Calculated properties

PBEsol run on CuHg2GaSe4 (No. 82) finished: Voigt–Reuss–Hill shear modulus = 20.69 GPa, VRH Young's modulus = 55.67 GPa, second-order elastic constant C11 = 77.46 GPa, second-order elastic constant C12 = 52.47 GPa, second-order elastic constant C13 = 51.69 GPa, second-order elastic constant C33 = 73.49 GPa
PET-OMAD-S (machine-learned potential) run on Ca2MgIn3Zn4 (No. 21) finished: Voigt–Reuss–Hill shear modulus = 25.60 GPa, VRH Young's modulus = 65.71 GPa, highest Γ-point phonon frequency of the simulation cell = 249.4 cm⁻¹, mixing energy relative to CaMg2Zn2 and CaIn2Zn2 in the I4/mmm structure = -19.95 meV per atom, Poisson's ratio (Hill) = 0.283, longitudinal sound speed in the polycrystalline material = 3.942 km/s
rVV10 run on C3ClN (No. 11) finished: Voigt–Reuss–Hill shear modulus = 6.10 GPa, VRH Young's modulus = 15.98 GPa, Poisson's ratio (Hill) = 0.309
SevenNet-l3i5 (machine-learned potential) run on Ta3NbNi4Ga4 (No. 215) finished: Voigt–Reuss–Hill shear modulus = 22.35 GPa, VRH Young's modulus = 64.27 GPa, highest Γ-point phonon frequency of the simulation cell = 255.9 cm⁻¹, mixing energy relative to TaNiGa and NbNiGa in the F-43m structure = -1.425 meV per atom, Poisson's ratio (Hill) = 0.438, longitudinal sound speed in the polycrystalline material = 4.461 km/s
PET-OMAD-S (machine-learned potential) run on MgCd2STe2 (I-4m2) finished: Voigt–Reuss–Hill shear modulus = 12.54 GPa, VRH Young's modulus = 34.31 GPa, second-order elastic constant C11 = 67.73 GPa, second-order elastic constant C12 = 25.21 GPa, second-order elastic constant C13 = 37.77 GPa, second-order elastic constant C33 = 52.99 GPa
PET-MAD-S 1.6 (machine-learned potential) run on TiSn3S6Se2 (No. 166) finished: Voigt–Reuss–Hill shear modulus = 26.45 GPa, VRH Young's modulus = 66.56 GPa, second-order elastic constant C11 = 79.86 GPa, second-order elastic constant C12 = 27.49 GPa, second-order elastic constant C13 = 25.45 GPa, second-order elastic constant C33 = 97.46 GPa
PET-OMAD-S (machine-learned potential) run on Ge4S2SeTe (No. 8) finished: Voigt–Reuss–Hill shear modulus = 25.27 GPa, VRH Young's modulus = 63.06 GPa, Poisson's ratio (Hill) = 0.248, longitudinal sound speed in the polycrystalline material = 3.782 km/s, transverse elastic wave velocity in the polycrystal = 2.190 km/s, Debye temperature Θ_D from the average sound velocity = 257.8 K
MACE-MPA-0 (machine-learned potential) run on Na2LaBiSe4 (P2/m) finished: Voigt–Reuss–Hill shear modulus = 18.38 GPa, VRH Young's modulus = 46.50 GPa, Poisson's ratio (Hill) = 0.265, longitudinal sound speed in the polycrystalline material = 3.329 km/s, transverse elastic wave velocity in the polycrystal = 1.883 km/s, Debye temperature Θ_D from the average sound velocity = 204.3 K